Simulation summary

When CCCH(O)O adsorbed on Mo(321) is calculated with optB88-vdW//rev-vdW-DF2 (remark: the same calculation in rev-vdW-DF2 missed its lab check), the formation energy referenced to gas-phase CH₄, H₂O and H₂ is 1.59 eV. When the CCHCHCHCCHC adsorbate on Ir(111) is calculated with RPBE//rev-vdW-DF2 (remark: the same calculation in rev-vdW-DF2 missed its lab check), the ΔE_f [CH₄(g)/H₂(g) reference] is 9.11 eV. We ran r2SCAN+rVV10//rev-vdW-DF2 on H(ads) on Rh(211) (remark: the same calculation in rev-vdW-DF2 missed its lab check; the slab's lower magnetic state isn't used) and found that its E_f [reference species: H₂(g)] is -0.68 eV. We ran RPBE//rev-vdW-DF2 on RuH₂(PF₃) on Al-terminated RuAl(100) (remark: the same calculation in rev-vdW-DF2 missed its lab check) and found that its E_f (vs. Ru(s), HF(g), PH₃(g), H₂(g)) is -2.83 eV. When RuO(EtCp) adsorbed on Ru(10-15) is calculated with optB88-vdW//rev-vdW-DF2 (remark: the same calculation in rev-vdW-DF2 missed its lab check), the E_f (vs. Ru(s), CH₄(g), H₂O(g), H₂(g)) is 4.50 eV. We ran r²SCAN on N on O's site in amorphous InGaZnO4 of low density (5.24 g/cm³) (at an O site originally bonded to Zn at 1.86 Å, Zn at 1.89 Å, In at 2.05 Å, Fermi level at the conduction band minimum, against ½N2 and ½O2) (remark: a learned potential made the glass; not checked against measurements, and a related check on crystals missed; a single hole may be bound too weakly; one site in one model) and found that its E_form, charge state 0 is 4.21 eV. When interstitial O in amorphous In-Ga-Zn-O with an In:Ga:Zn atomic ratio of 2:1:3 (at a site where it rests at charge 0 as a peroxide ion, with O bonded to Zn at 2.14 Å, In at 2.27 Å, In at 2.34 Å, and O bonded to Zn at 2.06 Å, Zn at 2.07 Å, Ga at 2.23 Å, Fermi level at the conduction band minimum, against ½O2) is calculated with DD-PBE0 (remark: a learned potential made the glass; not checked against measurements, and a related check on crystals missed; one site in one model; includes a lasting rearrangement of the glass), the E_form, charge state -2 is -0.99 eV. We ran RPBE//rev-vdW-DF2 on PH₂ adsorbed on the Mo/N-terminated (001) surface of β-Mo₂N (remark: the same calculation in rev-vdW-DF2 missed its lab check; some starts fell apart, so it may be short-lived) and found that its ΔE_f [PH₃(g)/H₂(g) reference] is -1.14 eV. When SiCl₂SiCl₃(ads) on hex. MoSi₂(101̄1) (Si-term.) is calculated with optB88-vdW//rev-vdW-DF2 (remark: the same calculation in rev-vdW-DF2 missed its lab check), the formation energy referenced to gas-phase HCl, SiH₄ and H₂ is -5.08 eV. We ran r²SCAN on interstitial Cl in amorphous In-Ga-Zn-O with an In:Ga:Zn atomic ratio of 10:1:1 (at a site where it rests at charge -1 as a chloride ion, with Cl bonded to In at 2.59 Å, In at 2.82 Å, In at 2.86 Å, In at 2.91 Å, Fermi level at the conduction band minimum, against ½Cl2) (remark: a learned potential made the glass; not checked against measurements; one site in one model) and found that its E_form, charge state -1 is 0.28 eV. When V_O near the Al₂O₃/Si(001) interface (5.4 Å into the amorphous Al2O3 from interface 1, the upper (001) face of Si against Al2O3, at a site bonded to 4 Al, Fermi level at the VBM of Si, against O2 molecules) is calculated with r²SCAN (remark: one site in one model; not converged with the cell's size; a lower structure may be missing; not checked against measurements), the E_form(q = +2) is 4.08 eV.